Calculated properties

rev-vdW-DF2//r2SCAN+rVV10 run on NH2/NH-terminated amorphous Si3N4 (4.3 NH2/nm², 4.3 NH/nm²), reaction [C5H7O2]* + Mo(PhEt)2 → [C5H7O2]Mo(PhEt)* + PhEt (Mo(PhEt)2 = bis(ethylbenzene)molybdenum) at a full inhibitor layer of acetylacetone (enol) (bound by Hacac + NH2* → C5H7O2* + NH3; 3.4 per nm²), surface cell area 1.16 nm² (remark: not checked against measurements; from a constrained structure, not a true saddle; its edge-sharing tetrahedra may be unusually reactive; one patch of a glass that a learned potential made; the products lie above the transition state; the slab has a lower form) finished: ETS relative to the separated reactants = 1.06 eV
r2SCAN+rVV10 run on amorphous SiO2 after drying, with exposed, strained Si and a free OH coverage of 1.4 per nm², reaction [C6H5N]H* + MoO2Cl2 → [C6H5N]MoO2Cl* + HCl at a full inhibitor layer of aniline (bound by aniline → C6H6N* + H*; 1.4 per nm²), less one molecule per cell,, surface cell area 1.45 nm² (remark: not checked against measurements; one patch of a glass that a learned potential made; the slab has a lower form) finished: ETS relative to the separated reactants = 0.51 eV, barrier height measured from the adsorbed state = 1.37 eV, adsorbed-product state energy with respect to the isolated reactants = -0.07 eV, E(separated products) − E(separated reactants) = 0.39 eV
rev-vdW-DF2//r2SCAN+rVV10 run on Ru (0001), bare, reaction HfCp2Cl2 → C10H9Cl2Hf* + H* (by C-H scission; HfCp2Cl2 = dichlorobis(cyclopentadienyl)hafnium) at a full inhibitor layer of butanethiol (bound by BuSH → C4H9S* + ½ H2; 5.7 per nm²), surface cell area 1.57 nm² (remark: not checked against measurements; a surface atom is drawn up, over an unknown barrier; from a constrained structure, not a true saddle; the inhibitors move aside, over an unknown barrier) finished: ETS relative to the separated reactants = 6.63 eV, barrier height measured from the adsorbed state = 7.13 eV, ΔE‡ shift of the TS level by the inhibitor (inhibited − uninhibited, best site on each) = 8.24 eV
rev-vdW-DF2//r2SCAN+rVV10 run on W (110), bare, reaction [S]* + HfCp(NMe2)3 → NMe2* + [S]Hf(C5H5)(NMe2)2* (HfCp(NMe2)3 = (cyclopentadienyl)tris(dimethylamido)hafnium) at a full inhibitor layer of benzenethiol (bound by PhSH → C6H5* + S* + ½ H2; 2.0 per nm²), surface cell area 1.48 nm² (remark: not checked against measurements; from a constrained structure, not a true saddle) finished: ETS relative to the separated reactants = 1.24 eV, barrier height measured from the adsorbed state = 2.13 eV